{"formula": "amorphous Al2O3 between W(110) electrodes with 6.2 more O per nm²", "case": "W atom (bonded to 2 O at 2.10 to 2.17 Å and 7 W at 2.64 to 3.19 Å; bonded to the added O; in the electrode's outer plane) at interstitial O (1.4 Å outside the electrode's outer plane) in a stack", "xc": "r2SCAN ΔSCF", "remark": "atoms' shifts narrowly missed their lab check; one small model of the interface; the stack has a lower, rebuilt form", "W 4f binding energy shift with respect to the same atom without the defect [eV]": 0.34}
{"formula": "amorphous SiO2 between W(110) electrodes with 1.8 more O per nm²", "case": "W atom (bonded to 1 O at 2.02 Å and 10 W at 2.67 to 3.21 Å; bonded to the added O; 4.4 Å into the electrode from the electrode's other outer plane) at interstitial O (3.6 Å into the electrode from the electrode's outer plane) in a stack", "xc": "PBEsol ΔSCF on r2SCAN geometries", "remark": "atoms' shifts narrowly missed their lab check; one small model of the interface; the stack has a lower, rebuilt form", "W 4f binding energy shift with respect to the same atom without the defect [eV]": 0.17, "initial-state contribution to the W 4f core-level shift relative to the same atom without the defect [eV]": 0.24, "W 4f chemical shift due to final-state effects, relative to the same atom in the defect-free system [eV]": -0.07}